Computed values

amorphous SiO2/HfO2 with an oxide layer of 50% Al and 50% Ga by r2SCAN (remark: a learned potential made the glass) -> change in threshold voltage 0.173 V, added thickness 2.04 Å, (E − E_crystalline oxide) per cation 0.372 eV